Compound	Space group	Case	Method	Remark	Result
amorphous InGaZnO4 with a low mass density of 5.24 g cm⁻³	-	Zn atom (bonded to 4 O; 3.65 Å from the defect) at interstitial H (charge -1; as H on metal; nearest metals Zn at 1.7 Å, Zn at 1.8 Å, Ga at 3.3 Å, In at 3.5 Å and In at 3.6 Å)	r2SCAN	such values missed their lab check; a learned potential made the glass; usually not the lowest form at this charge; includes a lasting rearrangement of the glass	⁶⁷Zn NMR quadrupolar coupling parameter C_Q 29.1 MHz; asymmetry ηQ of the quadrupole coupling tensor 0.70
Mo(CH2CHCH2)(CO)2(a) → Mo(CO)2(a) + CH2CHCH2(a) on the molybdenum (110) surface	-	-	r2SCAN+rVV10//rev-vdW-DF2	this method puts whole depositions too far uphill	surface reaction energy ΔE, each adsorbate in its own cell -0.18 eV
the Al-rich antiphase boundary on (1 1 1) with displacement vector 1/2[1 0 0] in fluorite PtAl2	-	-	PBEsol	not checked against measurements	anti-phase boundary energy with μ_Al set to that of elemental aluminum 0.625 J/m2
a-Al2O3 with a surface OH coverage of 7.2 per nm²	-	reaction O-H* + Mo(MeCp)(CO)2(NO) → O-Mo(CO)2(NO)* + MeCpH (Mo(MeCp)(CO)2(NO) = dicarbonyl(methylcyclopentadienyl)(nitrosyl)molybdenum) at a full inhibitor layer of acetylacetone (enol) (bound by Hacac + OH* → C5H7O2* + H2O; 3.6 per nm²), less one molecule per cell,, 1.11 nm² periodic slab model	r2SCAN+rVV10	one patch of a glass that a learned potential made; the slab has a lower form	d(H–C) of the reacting pair at the TS 1.33 Å; d(Mo–O) of the reacting pair at the TS 2.09 Å; d(O–H) of the reacting pair at the TS 1.36 Å; rTS(Mo–C), shortest of 5 reacting contacts 2.62 Å; longest of the 5 reacting Mo–C distances at the transition state 3.60 Å
α-cristobalite SiO2(101) with 4.9 single silanols per nm²	-	band of the antisymmetric N-H stretch of NH2 bonded to Mo (one mode per cell) at the reacting site after the step O-MoCl4* + NH3 → O-MoCl3(NH2)* + HCl (earlier: MoCl5 binds at O-H and loses Cl as HCl), 1.6 nm² cell	PBEsol	such values missed their lab check in r2SCAN+rVV10; the product may have lower forms	harmonic frequency ω 3468 cm^-1
gas-phase ion-pair process e⁻ + Ba(OH)2 → Ba(OH)⁺ + OH⁻ + e⁻	-	-	ωB97M-V//ωB97X-D3(BJ)	not checked against measurements	0 K thermochemical threshold energy 7.26 eV
BN	F-43m	O on N's site, in its lowest form at each charge	DD-r2SCAN	not checked against measurements	defect relaxation volume in charge state -1 at EF = E_VBM 4.7 Å3; V_rel (q = -1, EF = CBM) 4.1 Å3; minimum dE_f/dε over defect orientations for biaxial tensile strain in the (001) plane, q = -1, EF at the VBM -208 meV/%; maximum dE_f/dε over defect orientations for biaxial tensile strain in the (001) plane, q = -1, EF at the VBM -146 meV/%; minimum ∂E_form/∂ε over orientations, uniaxial tension along [110] with lateral relaxation, charge state -1, Fermi level at Ev -144 meV/%; max. dE_f/dε over orientations (uniaxial stress ∥ [110], tensile ε > 0, q = -1, EF = E_VBM) -3 meV/%
w-aluminum nitride	-	aluminum–nitrogen divacancy, charge +3, spin 3/2, about Cs symmetry, nucleus: Al with 4 N at 1.87 to 1.88 Å, 1.88 Å from the atom with the most spin	HSE06	a state with opposed spins is lower; the ground state is unsure; the isotropic part lacks core polarization	smallest-magnitude principal value of the ²⁷Al hyperfine tensor -9.56 MHz; intermediate-magnitude principal component of A(²⁷Al) -10.8 MHz; principal ²⁷Al hyperfine coupling of largest magnitude -10.9 MHz
amorphous Ga-Zn oxide (Ga:Zn = 5:1)	-	O atom (neighbours Ga at 1.81 Å (which has 4 O), Ga at 1.82 Å (4 O); 2.23 Å from the defect) at an O vacancy (charge +1; the missing O was bonded to 3 Ga; nearest metals Ga at 1.8 Å, Ga at 1.9 Å, Ga at 2.9 Å, Zn at 3.7 Å and Ga at 3.7 Å)	HSE06 on r2SCAN geometries	not checked against measurements; a learned potential made the glass; this form is never the stable one in HSE06	isotropic component of the ¹⁷O hyperfine tensor -122 MHz; principal ¹⁷O hyperfine coupling constant of smallest magnitude -112 MHz; principal ¹⁷O HFCC (middle in magnitude) -115 MHz; largest-magnitude principal component of the oxygen-17 hyperfine interaction -139 MHz
Cu(100) slab with a single Hf-for-Cu substitution at 3.6 Å depth	-	-	r2SCAN+rVV10 on rescaled rev-vdW-DF2 geometries	the same calculation in rev-vdW-DF2 missed its lab check on pure metals	reaction energy ΔE for host + Hf(s) → Hf-substituted host + Cu(s) 0.39 eV; E_seg (vs. equivalent site 5.4 Å deep, negative when this site is preferred) 0.10 eV
gas-phase reaction Sn(NMe2)3(OH) → Sn(NMe2)2(OH) + NMe2	-	-	r2SCAN-D4//PBE0-D3(BJ)	not checked against measurements	bond dissociation enthalpy, ΔH_298 179.9 kJ mol⁻¹
a-HfO2 with a surface OH coverage of 6.7 per nm²	-	reaction O-H* + Hf(NMe2)4 → O-Hf(NMe2)3* + HNMe2 (Hf(NMe2)4 = tetrakis(dimethylamido)hafnium) at a full inhibitor layer of (diethylamino)trimethylsilane (bound by SiMe3(NEt2) + H* → SiC3H9* + C4H11N; 2.5 per nm²), 1.19 nm² periodic slab model	r2SCAN+rVV10	one patch of a glass that a learned potential made	d(H–N) of the reacting pair at the TS 1.52 Å; d(Hf–O) of the reacting pair at the TS 2.26 Å; d(O–H) of the reacting pair at the TS 1.09 Å; d(Hf–N) of the reacting pair at the TS 2.23 Å
OH/H-terminated Ge(100)-(2×1) (one of each per dimer, all OH on the same side of the dimer row)	-	band of the bend of OH bonded to Ge (4 modes per cell) at the reacting site before the step O-H* + SiMe3(NMe2) → O-SiMe3* + HNMe2, slab model with a cell area of 1.3 nm²	r2SCAN+rVV10	not checked against measurements; this method's intensities are noisy on Si and Ge, and weak ones by twofold or more	integrated IR absorption intensity per cell, polarised along the surface normal 180 km/mol
amorphous In-Ga-Zn oxide (In:Ga:Zn = 5:1:3)	-	Ga atom (bonded to 5 O; to 4 O without the defect; 3.36 Å from the defect) at an O vacancy holding one H (charge -1; as H on metal; the missing O was bonded to 2 In, 1 Ga and 1 Zn; nearest metals In at 1.8 Å, In at 1.9 Å, In at 2.7 Å, In at 3.3 Å and Ga at 3.6 Å)	HSE06 on r2SCAN geometries	such values missed their lab check; a learned potential made the glass; it may ionize in a larger cell; metals trap two of the electrons, and in HSE06 such forms are almost never as stable as charge +1	C_Q(⁷¹Ga) 11.6 MHz
dimer-reconstructed Si(100)-(2×1) surface with each dimer atom capped by one F	-	etch step (*Ge)(*Si)SiF2 + F(g) → (*Si)SiF3 + *Ge• (F• breaking the Si-Ge back bond, from the Si side; once the site has reacted with 1 F2; Ge in place of one of the site's Si neighbours), in-plane supercell area: 1.18 nm2	HSE06-D3(BJ)//r2SCAN+rVV10	not checked against measurements; the path was followed in a higher electronic state	ΔE_rxn (separated reactants → product) -3.96 eV
amorphous mixed oxide of indium, gallium and zinc in the atomic proportions 4:1:1	-	In atom (bonded to 5 O; to 6 O without the defect; 3.97 Å from the defect) (the lower in coupling of 2 such) at an O vacancy (charge +2; the missing O was bonded to 2 In and 2 Ga; nearest metals Ga at 2.2 Å, In at 2.3 Å, In at 2.5 Å, Ga at 2.8 Å and Zn at 3.3 Å)	r2SCAN	such values missed their lab check, which had only other elements; a learned potential made the glass; includes a lasting rearrangement of the glass	quadrupole coupling constant C_Q of ¹¹⁵In -239 MHz; asymmetry ηQ of the quadrupole coupling tensor 0.77